Calculated properties

Formula  Symmetry  Theory  Bulk modulus [GPa]
FePd₂Ru  P3m1, trigonal  SevenNet-l3i5 (machine-learned potential)  167